First-principles data

tetragonal Fe5AlSi4 [No. 123], interstitial Mg by DFT (r2SCAN) (remark: with one Si atom pushed out of its site) → voltage for inserting one magnesium atom -3.66 V
Gd3Al5O12 [Ia-3d], interstitial Mg by DFT (r2SCAN) → voltage for inserting one magnesium atom -2.51 V, V(host + one Mg atom) − V(host) 15.9 Å³, change in the cell's net magnetic moment due to a single magnesium interstitial 2 μ_B
hexagonal ZnMoN2 [No. 186], interstitial Mg by DFT (r2SCAN) → voltage for inserting one magnesium atom -1.72 V, V(host + one Mg atom) − V(host) 12.2 Å³, change in the cell's net magnetic moment due to a single magnesium interstitial 0.00 μ_B
trigonal VMoC [No. 156], interstitial Mg by DFT (r2SCAN) → voltage for inserting one magnesium atom -2.86 V, V(host + one Mg atom) − V(host) 15.4 Å³, change in the cell's net magnetic moment due to a single magnesium interstitial 0.00 μ_B
CrN2 [P63/mmc], interstitial Mg by DFT (r2SCAN) (remark: may include the filling of a band) → voltage for inserting one magnesium atom -3.18 V
tetragonal Co4Ni15Ge [No. 123], interstitial Mg by DFT (r2SCAN) (remark: with one Co atom pushed out of its site) → voltage for inserting one magnesium atom -1.69 V, V(host + one Mg atom) − V(host) 22.4 Å³